Calculated properties

formula & case & method & remark & difference in vacancy-mediated diffusion activation energy from Zr self-diffusion, taken as barrier difference less vacancy binding energy [eV] \\
\hline
Ta_Zr in a-Ni$_{50}$Zr$_{50}$ & mean over sites & RPBE on r²SCAN geometries & the same calculation in r2SCAN missed its lab check; a learned potential made the glass; only 1 site gave a value; sites were chosen for an easy hop of the host's atom & 0.57 \\
Nb_Zr in a-Zr$_{41}$Si$_{11}$N$_{48}$ & mean over sites & r²SCAN & not checked against measurements; a learned potential made the glass; the electronic state varies in some hops; sites were chosen for an easy hop of the host's atom & -0.03 \\
Bi_Zr in a-Ni$_{50}$Zr$_{50}$ & mean over sites & RPBE on r²SCAN geometries & the same calculation in r2SCAN missed its lab check; a learned potential made the glass; only 2 sites gave a value; sites were chosen for an easy hop of the host's atom & -0.11 \\